Computed values

crystal & space group & theory & remark & onset of direct absorption at 1 per μm [eV] & calculated onset above band gap [eV] & onset of direct absorption at 10 per μm [eV] & direct absorption at 589 nm [per μm] & efficiency of an ideal solar cell 0.5 μm thick by direct absorption [%] \\
\hline
Rb2UO2Cl4 & C2/m & r2SCAN shifted to the HSE06 gap + spin-orbit coupling & - & 3.96 & 0.16 & 4.34 & 0.00 & 0.1 \\
LiDyO$_{2}$ (lithium dysprosium oxide) & Pnma, no. 62 & r2SCAN shifted to the HSE06 gap & 4f levels left out & 6.36 & 0.08 & 6.78 & 0.00 & 0.0 \\